[r2SCAN+rVV10 with HSE06 band edges] hexagonal MoS2(0001) on BaBr2(001): valence-band edge of MoS2 above that of BaBr2 = 0.673 eV, conduction-band edge of MoS2 above that of BaBr2 = -3.07 eV
[r2SCAN+rVV10 with HSE06 band edges] Mg3P2O8(011) on ZnWO4(110): valence-band edge of Mg3P2O8 above that of ZnWO4 = 0.0222 eV, conduction-band edge of Mg3P2O8 above that of ZnWO4 = 2.92 eV
[DFT (r2SCAN)] Cr3Hf on ZrO2 (remark: a learned potential made the glass): workfunction of the detached gate metal = 3.66 eV, unrelaxed work of separation = 3.60 J m-2
[r2SCAN+rVV10 with HSE06 band edges] TiO2(101) [I41/amd] on BP(110): valence-band edge of TiO2 above that of BP = -2.85 eV, conduction-band edge of TiO2 above that of BP = -1.20 eV
[r2SCAN+rVV10] In(101)/YGe3(010) stack: work per unit area to separate the interface into two free surfaces = 1.72 J m-2, shortest film–substrate distance = 3.13 angstrom, contact potential difference Φ(In) − Φ(YGe3) = 1.22 eV
[HSE06 with spin–orbit coupling] In0.0625Ga0.9375Sb/Al0.0625Ga0.9375Sb heterojunction grown on InAs(001): conduction-band edge of Al0.0625Ga0.9375Sb above that of In0.0625Ga0.9375Sb = 0.0843 eV, valence-band edge of In0.0625Ga0.9375Sb above that of Al0.0625Ga0.9375Sb = 0.0511 eV, calculated band gap Eg of In0.0625Ga0.9375Sb = 0.516 eV, calculated band gap Eg of Al0.0625Ga0.9375Sb = 0.652 eV
[r2SCAN with HSE06 band edges] ScSr on amorphous SiO2 (remark: a learned potential made the glass; doubtful): p-type Schottky barrier = 6.30 eV
[r2SCAN+rVV10 with HSE06 band edges] Fm-3m Ag(111) on C2/c SrSiO3(10-1) (remark: this method failed a lab check: a barrier's change between two metals on one substrate): n-type Schottky barrier = 2.35 eV, p-type Schottky barrier = 4.11 eV